HSE06//r2SCAN+rVV10 predicts that the removal of one surface atom as SiI2(g) on partially I-substituted Si(111):H (one H per top Si atom, 5.2 H nm⁻² exchanged for I) (lateral cell area of 1.15 nm²) (remark: not checked against measurements; an upper bound) has a minimum removal energy over the sites sampled, any ligands coming from the surface of 5.57 eV.

HSE06-D3//r2SCAN+rVV10 predicts that (benzene)(1,3-cyclohexadiene)ruthenium adsorbed on amorphous SiO2 with 4.1 OH per nm² (non-dissociative adsorption, θ = 0.69 nm⁻²) (remark: the same calculation in r2SCAN+rVV10 missed its lab check; one small patch, and a learned potential made the glass; the surface is metastable, as it has a lower form) has an adsorption energy, defined as E(adsorbate/surface) − E(surface) − E(free adsorbate) of -1.13 eV.

rev-vdW-DF2 predicts that CH3CHC adsorbed on Ni-terminated δ-Ni2Si(100) (axes b < a < c) has a shortest adsorbate-to-substrate C–Ni bond distance of 1.90 Å, a shortest adsorbate-to-substrate C–Si bond distance of 1.92 Å, a longest C-C bond length in the adsorbate of 1.51 Å and a C-H bond length of the adsorbed species of 1.10 Å.

binary-encounter-Bethe (BEB) theory on Hartree-Fock orbitals with an ωB97M-V threshold predicts that gaseous SiH3(CH2tBu) (name: (neopentyl)silane) (remark: not checked against measurements) has a total electron-impact ionization cross section at 12 eV of 0.196 Å², a total electron-impact ionization cross section at 15 eV of 1.66 Å², a total electron-impact ionization cross section at 20 eV of 5.61 Å², a total electron-impact ionization cross section at 30 eV of 11.6 Å², a total electron-impact ionization cross section at 50 eV of 16.3 Å² and a total electron-impact ionization cross section at 70 eV of 17.3 Å².

rev-vdW-DF2 gives a layer of adsorbed CO on Si-terminated TiSi(210) (lattice parameters b < c < a) (simulation cell of 0.97 nm² in the surface plane) (remark: not checked against measurements; at best metastable in rev-vdW-DF2; a forced packing, past saturation) a ΔE_ads per adsorbate (mean, 16.4 nm^-2, negative = exothermic) of -0.51 eV.

HSE06 predicts that the As(Si)–N(i) pair in 4H-carborundum (4H polytype, charge +1, spin 1/2, on the quasi-cubic site of Si, about C1 symmetry, nucleus: Si with 1 N at 1.72 Å and 3 C at 1.84 to 1.91 Å, 2.52 Å from the atom with the most spin, mean of 2 alike) (remark: the isotropic part lacks core polarization) has a ²⁹Si A-tensor principal component of least magnitude of -66.5 MHz, a median-magnitude eigenvalue of A(²⁹Si) of -67.3 MHz and a ²⁹Si principal hyperfine coupling constant of largest magnitude of -82.3 MHz.

r2SCAN+rVV10 predicts that the reaction N2H4 → NHNH2* + H* (dissociative adsorption) on bare Mo(110) surface (1.12 nm² slab cell) (remark: not checked against measurements) has an adsorption energy prior to reaction, negative for binding of -1.89 eV and an energy of the product relative to the separated reactants of -3.22 eV.

optB88-vdW//rev-vdW-DF2 gives the reaction AlCpI2* → AlI2* + (Cp)* on Al-terminated θ-CuAl2(001) (remark: the same calculation in rev-vdW-DF2 missed its lab check; an adsorbate has partly split) a barrier height from the adsorbed reactant to the transition state of 0.44 eV.

LDA predicts that wurtzite Al0.67Sc0.33N with 16.7% Y on the cation sublattice ((0001)-oriented film at 0% biaxial strain, single Al24Sc16Y8N48 special quasirandom structure) (remark: not checked against measurements) has a cell parameter a of 3.392 Å and a unit-cell dimension along the c axis of 4.883 Å.

ωB97M-V//ωB97X-D3(BJ) predicts that gaseous Ag(C2H4) (name: (ethylene)silver) has an Ag 5s character of the added electron's orbital in the dissociated anion of 99 % and a spatial extent (rms radius) of the excess-electron orbital in the fragmented anion of 2.3 Å.

PBEsol on r2SCAN geometries gives Mo_Zr substitutional defect in amorphous ZrB2 (average over sites) (remark: not checked against measurements; a learned potential made the glass; the electronic state varies in some hops; sites were chosen for an easy hop of the host's atom) an energy barrier for hopping into an adjacent Zr vacancy of 2.35 eV and a vacancy-hop activation energy relative to Zr self-diffusion (migration barrier difference minus binding energy) of 0.92 eV.

r2SCAN gives an isolated 0.76 nm thick (100) slab of elemental rhodium in Fm-3m (4 atomic layers thick, top surface covered by an ordered chlorine overlayer at 6.9 atoms nm⁻², T = 300 K, current ∥ [011]) (remark: not checked against measurements) a conductance per unit width in the ballistic limit of 14.0 G₀/nm, a ballistic Landauer conductance per cross-sectional area G/A of 1.42 ×10¹⁵ S/m², a per-area ballistic conductance ratio (G/A)/(G/A)_bulk of 0.614 and an electrical conductivity normalized to the bulk value for the same constant relaxation time of 0.366.

r2SCAN predicts that an In atom (bonded to 6 O; 3.24 Å from the defect) at interstitial H (charge -1; as H on metal; nearest metals Zn at 1.7 Å, Zn at 1.7 Å, In at 3.0 Å, In at 3.2 Å and Ga at 3.3 Å) in non-crystalline In–Ga–Zn oxide with [In]:[Ga]:[Zn] = 3:1:2 (remark: such values missed their lab check, which had only other elements; a learned potential made the glass; the structure isn't a minimum in HSE06; usually not the lowest form at this charge; includes a lasting rearrangement of the glass) has a ¹¹⁵In nuclear quadrupole coupling constant (C_Q) of -105 MHz and an asymmetry parameter of the nuclear quadrupole interaction of 0.52.

r2SCAN+rVV10 gives a full inhibitor layer of butyl(dimethylamino)dimethylsilane (bound by SiMe2(nBu)(NMe2) → SiC8H20N* + ½ H2) on bare Ru(0001) (1.57 nm² cell, 1.9 molecules per nm²) a ⟨d(C–Ru)⟩ for bonds to the surface of 2.29 Å, a ⟨d(N–Ru)⟩ for bonds to the surface of 2.35 Å, a mean Q_Bader of a molecule's largest adsorbed fragment of -0.38 e and a change in the cell's dipole moment from the uninhibited surface (positive if its positive end points outward) of 1.79 e Å.

DD-r2SCAN predicts that N on O's site next to Si on Ga's site in InGaZnO4 in P2/m (with its cations ordered, in its lowest form at each charge) (remark: not checked against measurements) has a P_min (q = +2, EF at VBM), lowest principal value of the elastic dipole tensor Pij (P > 0 for expansion) of -3.5 eV, a middle principal elastic dipole moment at charge +2, Fermi level at VBM (sign convention: positive expands the crystal) of 3.0 eV and a largest principal value of the elastic dipole tensor in charge state +2 with the Fermi level at the VBM (positive for lattice expansion) of 11.8 eV.

DD-PBE0 gives an O vacancy holding one H in amorphous In-Ga-Zn oxide (In:Ga:Zn = 2:1:3) (remark: a learned potential made the glass; not checked against measurements; leaves out levels buried in the valence band; some of its traps are shallow in r2SCAN, and may ionise in a larger cell) a standard deviation over sites of the occupied Kohn-Sham defect level, charge -1 of 0.37 eV.